Computed values

A gallium–phosphorus divacancy (V_{Ga}–V_{P}) in GaP (charge -1, spin 1/2, about Cs symmetry, nucleus: Ga with 4 P at 2.36 to 2.38 Å, 3.75 Å from the atom with the most spin, mean of 2 alike) was studied in r2SCAN on HSE06 geometries (remark: this charge is never the stable one), where its atomic spin population (Voronoi partitioning) equals 0.011 electrons.